Computed values

transition-state theory on ωB97M-V//r2SCAN+rVV10 gives the reaction [C5H13O2Si]* + Ru(chd)(CO)3 → [C5H13O2Si]Ru(chd)(CO)2* + CO (Ru(chd)(CO)3 = tricarbonyl(1,3-cyclohexadiene)ruthenium) at a full inhibitor layer of trimethoxy(propyl)silane (bound by Si(nPr)(OMe)3 + H* → SiC5H13O2* + CH4O; 2.8 per nm²), less one molecule per cell, on amorphous SiO<sub>2</sub> surface bearing 4.1 OH groups per nm² (cell footprint 1.45 nm², gas pressure set to 10 Pa) (remark: not checked against measurements; an unconfirmed saddle; one patch of a glass that a learned potential made; the separated products may be too high; the slab has a lower form; with estimated vibrations) a log10(r<sub>net</sub> / s⁻¹) per site at 150 °C, competing reactions neglected of -13.6, a log10(r<sub>net</sub> / s⁻¹) per site at 250 °C, competing reactions neglected of -11.3 and a log10(r<sub>net</sub> / s⁻¹) per site at 350 °C, competing reactions neglected of -9.8.